First-principles data

| Compound | Symmetry | Functional | Shear modulus [GPa] | E [GPa] |
|---|---|---|---|---|
| Li11Cr3Ti4O18 | C2/m | r2SCAN+U | 82 | 202 |
| Co2Fe6VO8(PO4)3 | C2 | r2SCAN+U | 64 | 167 |